cubic Fe$_{21}$Mn$_{2}$B$_{6}$ (Fm$\bar{3}$m, #225); r2SCAN; ΔH$_{f}$: -0.11 eV atom⁻¹
Ba2NpMoO6 (I4/m); r²SCAN+U; mean atomic volume: 15.2 Å³/atom